At the r2SCAN+rVV10 level, hexagonal Mg(101̄1)/SiC(110) [F4̄3m] shows a shortest distance across of 2.09 Å and an interface dipole of -1.46 eV. At the r2SCAN+rVV10 level, chalcopyrite MgGeP₂(101)/tetragonal CuAlSe₂(101), fit 2 shows a shortest distance across of 2.16 Å. At the r2SCAN+rVV10 level, Fd-3m C(100) on Pnma CaZrO3(010) shows a shortest distance across of 1.29 Å. At the r2SCAN+rVV10 level, cubic ZrIr₃(100)/tetragonal MgF₂(110) shows a shortest distance across of 2.15 Å and an interface dipole of 0.15 eV. According to r2SCAN+rVV10, Pm-3m TbZn(110) on P-3m1 CaZn2P2(0001) has a shortest distance across of 2.50 Å and an interface dipole of -0.63 eV. According to r2SCAN+rVV10, hexagonal Zr(0001)/orthorhombic ZnAs(001) has a shortest distance across of 2.59 Å and an interface dipole of -0.14 eV. According to r2SCAN+rVV10, cubic BAs(110)/cubic Si(111) has a shortest distance across of 2.05 Å. At the r2SCAN+rVV10 level, R3m NiS(02-21) on F-43m InSb(110) shows a shortest distance across of 2.52 Å and an interface dipole of 0.97 eV.